Simulation summary

We ran RPBE on a 5-atom Ru cluster on Ru(0001) (lowest form found, unreacted with the surface) (remark: the same calculation in r2SCAN+rVV10 missed its lab check; a larger cell may hold a lower, longer shape) and found that its ΔE for detaching one adatom to infinite separation on the surface is 0.79 eV.

We ran harmonic transition-state theory on RPBE//rev-vdW-DF2 on the reaction cyclo[C(CH2CH3)CH2CH2CH2CH2CH]* → cyclo[C(CH2CH3)CH2CH2CH2CHCH]* + H* on Mo(110) (remark: the reactant is unbound in this method, so this means little) and found that its log10 k_fwd (s⁻¹) at 200 °C is 11.0, its log10 k_fwd (s⁻¹) at 300 °C is 11.4 and its log10 k_fwd (s⁻¹) at 400 °C is 11.6.

We ran r2SCAN+rVV10 on perovskite SrTiO3 with 1 Al and 1 Ta both substituting for Ti per 4 formula units (minimum-energy configuration among those examined, no residual stress, sp. gr. P4/m) (remark: not checked against measurements) and found that its fractional contribution of oxygen to the valence band edge is 0.97, its Ti contribution to the conduction band minimum is 0.67 and its Ta contribution to the conduction band minimum is 0.29.

When a vanadium substitutional in silicon (charge -1, spin 1, about Td symmetry, nucleus: Si with 3 Si at 2.34 Å and 1 V at 2.45 Å, 2.45 Å from the atom with the most spin, mean of 4 alike) is calculated with HSE06 (remark: the isotropic part lacks core polarization), the isotropic part of the ²⁹Si hyperfine tensor is 50.5 MHz and the axial spin-dipolar term b of the ²⁹Si A-tensor (A∥ = a_iso + 2b) is 2.66 MHz.

We ran r2SCAN+rVV10//rev-vdW-DF2 on CH3CH2CH3 adsorbed on θ-CuAl2(001) with Al termination (remark: the same calculation in rev-vdW-DF2 missed its lab check on binding energies) and found that its adsorption Gibbs free energy ΔG_ads(T, p) at T = 200 °C and p = 10 Pa, harmonic approximation is 0.79 eV, its adsorption Gibbs free energy ΔG_ads(T, p) at T = 300 °C and p = 10 Pa, harmonic approximation is 1.00 eV and its adsorption Gibbs free energy ΔG_ads(T, p) at T = 400 °C and p = 10 Pa, harmonic approximation is 1.21 eV.

When the reaction MoOCl4(g) + 2 SiCl4(g) + 7 H2(g) → MoSi2(s) + 12 HCl(g) + H2O(g) is calculated with ωB97M-V with measured sublimation enthalpies and rev-vdW-DF2's formation energy of the solid (remark: this method missed its lab check), the enthalpy of reaction at 298 K is 3.42 eV.

We ran HSE06 on r2SCAN+rVV10 geometries on ZrO2 in the polar orthorhombic Pca2_1 structure doped with Sn at 6.25% of cation sites and containing uncompensated O vacancies at 1.56% of O sites (no applied stress, one SQS realization with cell contents Zr30Sn2O63) (remark: not checked against measurements) and found that its theoretical band-gap energy (counting any defect levels) is 3.43 eV.

When the etch step CH3Cl(g) → CH3 (on 1 Si) + Cl (on 1 Si) (CH3Cl breaking its C-Cl bond) on pristine NiSi(010) (Pnma, b < a, c) (in-plane supercell area: 1.13 nm2) is calculated with r2SCAN+rVV10 (remark: not checked against measurements; the surface is metastable, as it has a lower form), the energy of adsorption before the reaction step (negative if bound) is -0.59 eV and the energy of reaction, separated reactants to product is -3.05 eV.

When the bond scission of adsorbed COOH that gives CO* and OH* on the Al-terminated (100) surface of RuAl is calculated with RPBE//rev-vdW-DF2 (remark: not checked against measurements), the reaction energy with each species adsorbed separately is -0.36 eV.

We ran r2SCAN with HSE06 band edges on an interstitial Ni atom in germanium (Δμ_i = 0 for all elements, relative to the elemental phases) (remark: an unsure finite-size correction; a lower state may be missing; not checked against measurements) and found that its formation energy (E_F = E_g/2) is 1.46 eV and its most stable charge state with the Fermi level at midgap is 0.00 e.

When the gas-phase dissociative ionization e⁻ + Ta(NtBu)Br → Ta(NtBu)⁺ + Br + 2 e⁻ is calculated with B2GP-PLYP-D3(BJ)//ωB97X-D3(BJ) (remark: not checked against measurements; a ground state's spin is unsure), the E_th (thermochemical, 0 K) is 10.69 eV.

We ran HISS on the nitrogen-on-oxygen substitutional defect in amorphous indium-gallium-zinc oxide (In:Ga:Zn molar ratio of 1:4:1) (3-fold O site, pre-defect bonds to Ga of 1.81/1.93/1.94 Å) (remark: a learned potential made the glass; not checked against measurements, and a related check on crystals missed; one site in one model; includes a lasting rearrangement of the glass) and found that its O vacancy filling energy relative to ½N2 (q = 0 empty, q = -1 filled, E_F at the CBM, negative if exothermic) is -1.96 eV and its O vacancy filling energy relative to ½N2 (q = +2 empty, q = -1 filled, E_F at the CBM, negative if exothermic) is -3.62 eV.

We ran B2GP-PLYP-D3(BJ)//ωB97X-D3(BJ) on the gas-phase dissociative electron attachment e⁻ + VO(NH2)2 → VO(NH2) + NH2⁻ (remark: not checked against measurements) and found that its E_th (thermochemical, 0 K) is 3.63 eV.

When one added water molecule (whole or as two hydroxyls) in amorphous In-Zn oxide (In:Zn = 1:1) (at a site beside a void where it rests at charge 0 as two hydroxyls, with O bonded to Zn at 1.98 Å, Zn at 2.08 Å, In at 2.32 Å, and O bonded to Zn at 2.03 Å, Zn at 2.03 Å, In at 2.24 Å) is calculated with HSE06 (relaxed in HSE06) (remark: a learned potential made the glass; not checked against measurements, and a related check on crystals missed; one site in one model; includes a lasting rearrangement of the glass), the E_2OH − E_molecule is -1.56 eV.

We ran r2SCAN+rVV10 with HSE06 band edges on Be on W's site in 2H-WSe2 (P63/mmc) (remark: a lower state may be missing; unreliable, as a larger cell changes the relaxation energy greatly) and found that its average phonon energy for hole capture in charge state -2 is 10 meV.

We ran r²SCAN on an In atom (bonded to 5 O; 3.99 Å from the defect) at an O vacancy holding one H (charge +1; as H on metal; the missing O was bonded to 1 Ga and 3 Zn; nearest metals Ga at 1.7 Å, Zn at 2.0 Å, Zn at 2.3 Å, Zn at 2.6 Å and Ga at 3.8 Å) in amorphous InGaZnO4 with a low mass density of 4.75 g cm⁻³ (remark: such values missed their lab check, which had only other elements; a learned potential made the glass) and found that its ¹¹⁵In quadrupolar coupling constant C_Q is 242 MHz and its quadrupolar asymmetry is 0.60.

When the reaction HfF2(NH3)(g) + e⁻ → HfF(NH3)⁺(g) + F⁻(g) + e⁻ is calculated with ωB97M-V//ωB97X-D3(BJ) (remark: not checked against measurements; the spin-orbit correction may lower a closed shell slightly too much; spin-contaminated), the E_th (thermochemical, 0 K) is 9.24 eV.

We ran rev-vdW-DF2 on adsorbed CH3O on the (111) surface of iridium (periodic surface cell of 1.03 square nanometres) and found that its Φ at 1.0 adsorbates per nm² is 5.02 eV, its q_Bader per adsorbate (average, 1.0 nm⁻²) is -0.39 e, its Φ at 2.9 adsorbates per nm² is 4.75 eV, its q_Bader per adsorbate (average, 2.9 nm⁻²) is -0.39 e, its Φ at 4.8 adsorbates per nm² is 4.57 eV and its q_Bader per adsorbate (average, 4.8 nm⁻²) is -0.39 e.

We ran r2SCAN-D4//PBE0-D3(BJ) on the gas-phase reaction Zr(NMe2)4(PMe3) → Zr(NMe2)4 + PMe3 (remark: not checked against measurements) and found that its bond dissociation enthalpy at 298 K is 45.7 kJ mol⁻¹.

We ran r2SCAN+rVV10 on the reaction O-H* + WF6 → O-WF5* + HF (first ligand exchange) on hydroxylated wurtzite ZnO(0001) (5.6 bridging OH nm⁻²) (1.08 nm² simulation cell) (remark: not checked against measurements; a more strongly bound state lies off this path; other bonds change too; the polar slab has an unscreened field) and found that its energy of adsorption before reaction, with negative values for bound states is -2.94 eV.

When the Al–H complex (Al_Hf–H_i) in polar orthorhombic hafnium oxide (Pca2_1) (charge -2, C1 symmetry, local vibrational mode: the highest of 3) is calculated with r²SCAN, the harmonic frequency ω is 1570 1/cm, the harmonic vibrational frequency (96-site supercell, single k-point) is 1547 1/cm and the wavenumber ν̃ in the harmonic approximation for ²H on the defect's H site is 1124 1/cm.

When an O atom (bonded to 3 In and 1 Zn; 2.78 Å from the defect) at an O vacancy holding two H (charge +2; as one H on metal and a hydroxyl; the missing O was bonded to 1 In and 3 Zn; nearest metals In at 2.0 Å, Zn at 2.1 Å, Zn at 2.3 Å, Zn at 2.8 Å and Zn at 3.1 Å) in amorphous In-Ga-Zn oxide (In:Ga:Zn = 3:1:1) is calculated with LAK on r2SCAN geometries (remark: such values missed their lab check; a learned potential made the glass), the ¹⁷O quadrupolar coupling constant C_Q is 2.32 MHz.

When the reaction Si2H6 → SiH2(SiH3)* + H* (opening one of the surface's Si-O bonds) on dried amorphous SiO2, with strained, exposed Si and 1.4 free OH per nm² (1.45 nm² cell, gas at 10 Pa) is calculated with transition-state theory on ωB97M-V//r2SCAN+rVV10 (remark: r2SCAN+rVV10 missed its lab check on sticking probabilities; a lower, reacted state exists; one patch of a glass that a learned potential made; the product can fall back, so it assumes a further step that takes 1 s; the slab has a lower form), the log10 of net reaction events per site per second at 150 °C, disregarding competing reactions is -0.1, the log10 of net reaction events per site per second at 250 °C, disregarding competing reactions is -0.2, the log10 of net reaction events per site per second at 350 °C, disregarding competing reactions is -0.4 and the log10 of net reaction events per site per second at 450 °C, disregarding competing reactions is -1.4.

We ran r2SCAN on r2SCAN+rVV10 geometries on a surface Rh atom (bonded to H and 9 Rh, and to C of the adsorbate; 0.1 Å above the adsorbate-free surface's top heavy atom) beside reacted CH2 (split into CH (on Rh) and H (on Rh)) on bare Rh(111) slab (coverage = 1.01/nm2) (remark: other products may be lower) and found that its initial-state Bader charge of Rh (no core hole) is 0.11 e and its Bader charge of Rh with the core hole (hole charge included) is -0.03 e.